Computed values

When the (110) facet of Sr2SbBr (I41/amd, no. 141) (9.2 Å thick) is calculated with HSE06, the surface formation energy is 0.60 J/m².